DFT results

Compound & Space group & Case & Functional & Result \\
\hline
InAlN2 & P3m1 & +2.25% uniaxial strain along [1-100] & PBE+D3(BJ) & m_h* (harmonic average over directions) 0.418 mₑ; E_strain 4.180 meV/atom; σ_uniaxial (tensile > 0) 4.570 GPa \\
CuGaAsCl & No. 24 & at 4 GPa & DFT-PBE & effective mass of electrons 0.11 mₑ \\
Co3Cu4 & R-3m & +2% biaxial strain in the (0001) plane & DFT-PBEsol & total magnetic moment per atom 0.7 μ_B/atom \\
Zr2TiPtSi4 & No. 6 & -1% biaxial strain in the (001) plane & DFT (r2SCAN) & longest Pt–X distance (X = first-shell neighbor) 2.599 Å; strain perpendicular to the (001) plane 1.260 % \\